First-principles data

1. Sr8RhAu2 (C2/m), (010) surface, 9.6 Å film: r2SCAN+SOC DOS within ~0.2 eV of EF 0.580 states/eV per atom